DFT results

1. cubic TiFe₂Rh (No. 216), (110) face, d_slab = 4.2 Å: SCAN+rVV10 (remark: doubtful) density of electronic states g(E) within roughly 0.2 eV on either side of the Fermi level 0.809 states/eV per atom, spin polarization near the Fermi level -50.42 %, maximum local spin moment 3.041 μ_B
2. hexagonal SrIrZn₂ (No. 194), (101̄0) face, d_slab = 3.7 Å: DFT-HSE06 (remark: doubtful) density of electronic states g(E) within roughly 0.2 eV on either side of the Fermi level 0.244 states/eV per atom
3. LaAgGa2Al (I-4m2), (100) surface, 4.3 Å film: DFT-PBEsol density of electronic states g(E) within roughly 0.2 eV on either side of the Fermi level 0.621 states/eV per atom
4. rhombohedral PdNi₂Sn₄ (No. 166), (0001) face, d_slab = 8.9 Å: DFT-PBEsol density of electronic states g(E) within roughly 0.2 eV on either side of the Fermi level 0.560 states/eV per atom
5. orthorhombic ZrPd₂Cu (No. 59), (100) face, d_slab = 9.1 Å: DFT-PBEsol density of electronic states g(E) within roughly 0.2 eV on either side of the Fermi level 0.554 states/eV per atom
6. HfNbCN (P3m1), (11-20) surface, 4.7 Å film: r²SCAN+SOC density of electronic states g(E) within roughly 0.2 eV on either side of the Fermi level 0.691 states/eV per atom
7. Ti2GaC (R-3m), (11-20) surface, 6.1 Å film: MS1 density of electronic states g(E) within roughly 0.2 eV on either side of the Fermi level 0.738 states/eV per atom
8. tetragonal V₂Pt₃Zn (No. 123), (110) face, d_slab = 3.8 Å: DFT-PBEsol density of electronic states g(E) within roughly 0.2 eV on either side of the Fermi level 1.123 states/eV per atom
9. trigonal Sc₂CuGa₃ (No. 156), (112̄0) face, d_slab = 10.5 Å: HISS density of electronic states g(E) within roughly 0.2 eV on either side of the Fermi level 0.301 states/eV per atom
10. monoclinic Ca₃Cu₄Si₂ (No. 12), (010) face, d_slab = 4.0 Å: SG4 density of electronic states g(E) within roughly 0.2 eV on either side of the Fermi level 0.565 states/eV per atom
11. delta′-Ti₂N, (101) face, d_slab = 14.9 Å: HISS density of electronic states g(E) within roughly 0.2 eV on either side of the Fermi level 0.401 states/eV per atom
12. orthorhombic Ti₂Ta₂Zn (No. 69): r²SCAN+SOC density of electronic states g(E) within roughly 0.2 eV on either side of the Fermi level 1.231 states/eV per atom
13. tetragonal ordered W₀.₅Mo₀.₅GeSi (No. 123): HSE12s+SOC density of electronic states g(E) within roughly 0.2 eV on either side of the Fermi level 0.060 states/eV per atom
14. TaNb2W8 (C2/m), (001) surface, 13.7 Å film: DFT-HSE06 density of electronic states g(E) within roughly 0.2 eV on either side of the Fermi level 0.515 states/eV per atom
15. tetragonal TiRuAgAl (No. 119), (100) face, d_slab = 7.5 Å: DFT-PBEsol density of electronic states g(E) within roughly 0.2 eV on either side of the Fermi level 0.548 states/eV per atom
16. tetragonal Ti₃AuAl₂ (No. 123), (110) face, d_slab = 8.0 Å: r²SCAN+SOC density of electronic states g(E) within roughly 0.2 eV on either side of the Fermi level 1.156 states/eV per atom